Computed values

Mo in Im-3m, jump of one solute Pt atom into a neighboring Mo vacancy, 2.73 Å jump with fractional vector 0.5, 0.5, 0.5 / GGA-PBEsol (remark: not checked against measurements) / migration barrier: 0.85 eV
iridium in Fm-3m, cubic, impurity-diffusion jump of one silicon atom into a neighboring iridium vacancy, 2.72 Å jump with fractional vector 0, 0.5, 0.5 / GGA-PBEsol (remark: not checked against measurements) / migration barrier: 0.27 eV